{"compound": "InYBa2S5", "space_group": "Cmc21", "method": "HSE06", "calculated lowest direct bandgap [eV]": 2.71, "calculated electronic band gap Eg with SOC included [eV]": 2.69}